## uncovered (110) face of tungsten, surface W atom (bonded to 10 W, and to W of the adsorbate; level with the adsorbate-free surface's top heavy atom) beside the adsorbed product of the step WF5* → WF4* + F* (earlier: WF6 dissociates at its bond to F), coverage 0.88 per nm²
PBEsol ΔSCF on r2SCAN+rVV10 geometries results
remark: its lab check passed, but had no case like this; the product may have lower forms
W 4f7/2 core-level binding energy relative to E$_F$ (calibrated against one experimental peak): 31.05 eV
W 4f7/2 binding energy shift relative to the substrate peak: -0.34 eV